DFT results

- ordered Ge3.5Si1.5C2 (No. 160): LDA near-Fermi-level density of states (DOS, window half-width ≈ 0.4 eV) 0.187 states/eV per atom
- ScAsS4 (No. 2): rVV10 effective mass of electrons 0.83 m_0
- ordered BeMgS0.5Te1.5 (No. 115): LDA (remark: doubtful) hole effective mass (harmonic mean over directions) 0.377 m_0
- CrAlSe3 (No. 36): LDA total magnetic moment per atom 0.60 Bohr magnetons per atom